{"formula": "cyclo[C(C(C)(CH2))CCC(CH2)CHCH] adsorbed on Ru(10-15)", "xc": "rev-vdW-DF2", "net Bader charge on the adsorbate [e]": -1.63, "work function change on adsorption (one adsorbate per 1.69 nm²) [eV]": -0.43, "highest harmonic wavenumber of the adsorbate [cm-1]": 3094}